r2SCAN with a full core hole predicts that an O atom (of a hydroxyl; neighbours Ga at 1.91 Å (which has 5 O), Ga at 1.91 Å (6 O); H at 0.971 Å; 0.97 Å from the defect) at interstitial H (charge +1; as a hydroxyl; nearest metals Ga at 2.3 Å, Ga at 2.4 Å, Ga at 2.7 Å, Ga at 2.9 Å and Ga at 3.1 Å) in a-Ga-Zn-O (cation ratio Ga:Zn = 5:1) (1 eV smearing, energy calibration from the experimental ZnO peak position) (remark: such values missed their lab check; a learned potential made the glass) has an O K-edge onset energy (σ = 0.25 Mb) of 534.30 eV, a center of gravity of the O K-edge absorption from 528 to 548 eV of 539.83 eV, an O K-edge XAS peak position (1st of 2 peaks) of 536.3 eV and an E_peak (O K-edge XAS, 2nd of 2 peaks) of 540.6 eV.

LC-ωPBE-D3(BJ)/SMD//B3LYP-D4 gives Si-Cl bond cleavage in Si(SiH3)3-Cl (cluster model of halogen-etched Si) by aqueous OH⁻ (associative pathway, 4 additional explicit waters, etchant concentration 1 mol/L) (remark: this method missed its lab check; the change with temperature is unreliable; rough, as its top isn't a saddle) a lg(k/s⁻¹) per bond from Eyring theory at 80 °C and c(etchant) = 1 mol/L of 6.6.

r2SCAN+rVV10 gives the band of the antisymmetric N-C stretch of CH3 bonded to N (mixed with the rock of CH3 bonded to N; 2 modes per cell) at the reacting site after the step Si-H* + Hf(NMe2)4 → Si-Hf(NMe2)3* + HNMe2 on 4H-SiC(0001), with one H on each top Si atom (1.0 nm² cell) (remark: the product may have lower forms) an intensity-weighted band center in the harmonic approximation of 1158 cm⁻¹.

HSE06 hybrid DFT gives P on Si's site next to Ti on Hf's site in HfSiO4 in I41/amd (charge -2, spin 1/2, about C1 symmetry, nucleus: P with 3 O at 1.56 to 1.59 Å and 1 Si at 2.30 Å, part of the defect, 2.95 Å from the atom with the most spin) a spin-up minus spin-down electron count in the atom's Voronoi cell of 0.000 electrons.

r2SCAN meta-GGA gives Ru at the Σ9 (114)[1-10] symmetric tilt grain boundary in fcc Ir (0.8 solute atoms per nm²) (remark: this method missed its lab check; a lower structure may exist; the solute's site lies off the boundary plane) an impurity segregation energy at its preferred segregation site, relative to its preferred site in bulk iridium (negative if bound) of 0.00 eV.

binary-encounter-Bethe (BEB) theory on G0W0 levels//ωB97X-D3(BJ) predicts that gaseous GeH2(NH3) (name: amminedihydridogermanium) (remark: not checked against measurements) has a total EI cross section (8 eV) of 0.0270 Å², a total EI cross section (10 eV) of 0.801 Å², a total EI cross section (12 eV) of 1.77 Å², a total EI cross section (15 eV) of 3.21 Å², a total EI cross section (20 eV) of 5.12 Å² and a total EI cross section (30 eV) of 7.49 Å².

DFT (PBEsol) predicts that In4 cluster adsorbed on monolayer MoTe2 (not reacted with the substrate) (remark: the same calculation in r2SCAN+rVV10 missed its lab check) has a heaped or upright form energy, taken relative to the flat-lying form of 0.53 eV.

LAK on r2SCAN geometries gives an In atom (bonded to 6 O; 3.83 Å from the defect) at interstitial H (charge -1; as a hydroxyl; nearest metals In at 2.4 Å, In at 2.5 Å, Zn at 2.6 Å, In at 2.7 Å and In at 2.8 Å) in a-In-Zn-O (cation ratio In:Zn = 2:1) (remark: such values missed their lab check, which had only other elements; a learned potential made the glass; it may ionize in a larger cell; metals trap two of the electrons, and in HSE06 such forms are almost never as stable as charge +1; includes a lasting rearrangement of the glass; the sign means little, as η is near 1) a nuclear quadrupole interaction constant C_Q(¹¹⁵In) of -88 MHz.

DFT (PBEsol) gives the band of the O-H stretch of weakly hydrogen-bonded OH bonded to Si (the higher in wavenumber of 2 such; 2 modes per cell) at the reacting site before the step O-SiMe3* + SiCl4 → O-SiCl3* + SiMe3Cl (earlier: SiMe3(NMe2) binds at O-H and loses NMe2 as HNMe2) on α-cristobalite SiO2(101) surface with 4.9 single silanol groups per nm² (cell area 1.6 nm²) (remark: not checked against measurements) an infrared intensity per cell for polarization perpendicular to the surface of 0.4 km/mol.

binary-encounter-Bethe (BEB) theory on G0W0 levels//ωB97X-D3(BJ) predicts that gaseous SiF3(NEt2) (name: (diethylamino)trifluorosilane) (remark: not checked against measurements) has a k_ion (Maxwellian electrons, k_BT = 2 eV) of 2.2e-16 m³/s, a k_ion (Maxwellian electrons, k_BT = 3 eV) of 2.1e-15 m³/s, a k_ion (Maxwellian electrons, k_BT = 5 eV) of 1.7e-14 m³/s and a k_ion (Maxwellian electrons, k_BT = 10 eV) of 1e-13 m³/s.

r2SCAN meta-GGA predicts that the Zr dopant in an asymmetrical Σ9 [1-10] (111)/(-1-15) tilt grain boundary of FCC Cu (solute swapped for a Cu atom 1.4 Å from the plane of the boundary, one per 1.00 nm² of boundary area) (remark: this method missed its lab check) has an E_seg relative to a substitutional site in bulk Cu (negative if bound) of -0.62 eV.

harmonic transition-state theory on rev-vdW-DF2 gives the elementary step SiCl2F* → SiClF* + Cl* at the Co/Si-terminated (110) surface of CoSi2 (remark: this method missed its lab check on barriers) a log10(k_f/s⁻¹) at 200 °C of 10.9, a log10(k_f/s⁻¹) at 300 °C of 11.2, a log10(k_f/s⁻¹) at 400 °C of 11.4 and a log10 of the backward rate constant in site⁻¹ s⁻¹ at 300 °C and unit coverages of 11.6.

r2SCAN with half a core hole gives an O atom (neighbours Zn at 1.94 Å (which has 4 O), Zn at 1.97 Å (4 O), Zn at 2.00 Å (4 O), In at 2.24 Å (6 O)) in a-In-Zn-O (cation ratio In:Zn = 1:2) (quenched structure 5, no defects, broadening of 1 eV, energy axis shifted so the ZnO peak matches experiment) (remark: not checked against measurements; a learned potential made the glass) an absolute height of the 1st of 2 peaks in the oxygen K-edge absorption spectrum of 1.15 Mb and an oxygen K-edge photoabsorption cross section at peak 2 of 2 of 0.65 Mb.

rev-vdW-DF2 gives CH3 adsorbed on Ru/Si-terminated CsCl-type RuSi(110) precovered with 2.1 tmm per nm² (0.97 nm² cell, tmm: trimethylenemethane) a shortest C–Ru bond length between adsorbate and surface of 2.19 Å and a C-H bond length of the adsorbed species of 1.10 Å.

rev-vdW-DF2 predicts that N2H4 adsorbed on Ru(0001) precovered with 1.3 chd per nm² (1.59 nm² cell, chd: 1,3-cyclohexadiene) (remark: this method missed its lab check on clean surfaces; the search may have missed a lower arrangement of the layer; the clean surface's cell may differ in width) has a change in adsorbate binding energy from the clean surface (positive = weakened, negative = strengthened) of 0.37 eV.

optB88-vdW//rev-vdW-DF2 gives the reaction O2* → 2 O* on Si-terminated Mo3Si(110) precovered with 17.0 O per nm² (surface cell area 1.35 nm²) (remark: the same calculation in rev-vdW-DF2 missed its lab check on clean surfaces' barriers; the layer has a lower arrangement that the search missed; the surface itself rearranges; counts from the reactant's rearranged layer; the search may have missed a lower arrangement of the layer; may include a further rebuilding of the surface; the clean surface's value is doubtful) a transition-state energy relative to that on the clean surface, both referenced to the gas phase of -0.06 eV.

r2SCAN meta-GGA gives interstitial Cl in beta-Ga2O3 in C2/m (remark: the spin is unsure; a lower state may be missing) a number of unpaired electrons in the +3 charge state of 0.0, a number of unpaired electrons in the +2 charge state of 1, a number of unpaired electrons in the +1 charge state of 0.0, a number of unpaired electrons in the -1 charge state of 0.0 and a Cl local moment for q = +2 (PAW sphere) of 0.30 μB.

optB86b-vdW on r2SCAN geometries predicts that vacancy-mediated migration of bismuth in TiB2 in P6/mmm (Ti-substitutional, in a pair with V_Ti, rich limits at Δμ_i = 0 or zero vacancy formation energy, whichever is reached first, without other compounds) (remark: the same calculation in r2SCAN missed its lab check; may not be converged with the cell's size; an upper bound; diffusion in real samples may be far faster) has an activation energy of diffusion with equilibrium vacancies, Ti-rich of 10.04 eV and an activation energy of diffusion with equilibrium vacancies, B-rich of 6.75 eV.

transition-state theory on PBEsol with r2SCAN+rVV10's prefactor predicts that an iridium adatom on niobium (110) (remark: the same calculation in r2SCAN+rVV10 missed its lab check on barriers) has a rate constant k_hop(25 °C) per path, easiest direction of 27 s⁻¹, a rate constant k_hop(100 °C) per path, easiest direction of 3500 s⁻¹, a rate constant k_hop(250 °C) per path, easiest direction of 930000 s⁻¹ and a rate constant k_hop(400 °C) per path, easiest direction of 2e+07 s⁻¹.

LAK on r2SCAN geometries predicts that an O atom (bonded to 3 Ga; 2.46 Å from the defect) at an O vacancy holding two H (charge 0; as two H on metals; the missing O was bonded to 1 In and 2 Ga; nearest metals In at 1.9 Å, Ga at 2.0 Å, Ga at 2.5 Å, Ga at 3.2 Å and Ga at 3.6 Å) in amorphous In-Ga-Zn oxide (In:Ga:Zn = 2:3:1) (remark: such values missed their lab check; a learned potential made the glass; includes a lasting rearrangement of the glass) has a nuclear quadrupole coupling constant C_Q of ¹⁷O of 4.69 MHz.

HSE06 hybrid DFT gives iridium on the titanium site (Ir_Ti) in tetragonal TiSrO3 in I4/mcm (net spin moment: 1 μB for charge 0, 0 μB for charge -1) (remark: depends on the cell's size; may include a distortion of the host itself; such values missed their lab check) a photoluminescence linewidth at 0 K for recombination of a conduction-band electron with the defect in charge state 0 of 0.53 eV.

r2SCAN+rVV10 predicts that the WSSe/WSSe bilayer (AbA BcB, bottom layer Se-W-S, top layer S-W-Se, both read upward) (at 2 GPa vertical pressure, sites listed from the bottom up, capitals for anions) (remark: not checked against measurements) has a d_int (distance between the layers' facing atomic planes) of 2.890 Å, an electrostatic potential jump from the vacuum below to the vacuum above of -95.0 mV, an interlayer C-mode frequency (rigid-layer approximation) of 20.5 cm⁻¹, a layer-breathing mode (LBM) frequency for rigid layers of 36.8 cm⁻¹, a valence band splitting at the K point (top two bands) of 102 meV and an interlayer electrostatic potential difference (top minus bottom, averaged over each layer's atoms) of -94.1 mV.

LDA + Kubo-Greenwood on PBEsol geometries predicts that a-Ni72Al18N10 (melt-quenched, ferromagnetic initial moments, static lattice, two-current model) (remark: the same calculation in PBEsol missed its lab check on glasses; spin mixing could raise it; a learned potential made the glass) has a residual resistivity of 125 μΩ-cm.

r2SCAN+rVV10 on rescaled r2SCAN geometries predicts that interstitial chlorine (Cl_i) in Ti5Si3 in P63/mcm (at 1 bar Cl2, assuming no compound formation) (remark: not checked against measurements; beyond the dilute limit, so only a formal value) has a base-10 logarithm of the solid solubility of chlorine at 100 °C in atoms per matrix atom of 20.5, a base-10 logarithm of the solid solubility of chlorine at 400 °C in atoms per matrix atom of 8.9 and a base-10 logarithm of the solid solubility of chlorine at 800 °C in atoms per matrix atom of 3.5.